DFT results

Within PBEsol, intermetallic Co2Fe (No. 140) is found to have a total magnetic moment per atom of 1.56 μB per atom.
A (11-20) film of GdPtP (about 10 Å thick, with Y for the outermost Gd) was studied in PBEsol, where its total magnetic moment per atom equals 1.41 μB per atom.
Within HISS, the (101) surface of Fe5PtPd4 (P4/mmm) (10.6 Å film) (remark: doubtful: the run may have ended in a false, metastable or unconverged electronic or spin state) is found to have a total magnetic moment per atom of 1.84 μB per atom.
Within r2SCAN, intermetallic Ti2Pt2Co3Cu (No. 6) is found to have a total magnetic moment per atom of 0.45 μB per atom.
Within AM05, the (11-20) surface of intermetallic Fe2Co2Ni (No. 160) (7.4 Å thick layer) is found to have a total magnetic moment per atom of 1.91 μB per atom.
The (110) surface of NaCl-type gadolinium phosphide (10.0 Å thick layer) was studied in LDA (VWN), where its total magnetic moment per atom equals 3.49 μB per atom.
Within r2SCAN, the (311) surface of intermetallic CrIr3 (No. 221) (4.6 Å thick layer) (remark: doubtful) is found to have a total magnetic moment per atom of 0.42 μB per atom.
Within r2SCAN, the (010) surface of Zr2VN3 (Immm) (8.9 Å film) is found to have a total magnetic moment per atom of 0.28 μB per atom.
Within HSE06, the (100) surface of ScFeSi (I4/mmm) (7.7 Å film) is found to have a total magnetic moment per atom of 0.66 μB per atom.
Within HSE06, the (110) surface of intermetallic CoNi2 (No. 15) (10.6 Å thick layer) is found to have a total magnetic moment per atom of 1.21 μB per atom.
Within HSE06, intermetallic GdY2Zn6Al6 (No. 69) is found to have a total magnetic moment per atom of 0.48 μB per atom.
Within HISS, intermetallic TiVRhGa (No. 216) is found to have a total magnetic moment per atom of 0.75 μB per atom.